When an O atom (bonded to 2 In and 1 Ga; 3.67 Å from the defect) at an O vacancy holding one H (charge +1; as H on metal; the missing O was bonded to 1 Ga and 2 Zn; nearest metals Ga at 1.6 Å, Zn at 2.0 Å, Zn at 2.1 Å, Zn at 3.4 Å and Ga at 3.6 Å) in low-density amorphous structure of InGaZnO4 at 5.24 grams per cubic centimetre is calculated with LAK on r2SCAN geometries (remark: such values missed their lab check; a learned potential made the glass), the ¹⁷O quadrupolar coupling constant C_Q is 3.62 MHz.